DFT results

* an O vacancy near the interface of amorphous Al2O3 on bixbyite In2O3(001), 4.8 Å into the bixbyite In2O3 from interface 2, at a site bonded to 4 In: r²SCAN (remark: one site in one model; shallow levels aren't counted) charge state of lowest formation energy with E$_{F}$ at the VBM of In$_{2}$O$_{3}$ in the bixbyite structure 2 e, net charge of the most stable defect state when E$_{F}$ coincides with E$_{C}$ of bixbyite In$_{2}$O$_{3}$ 1 e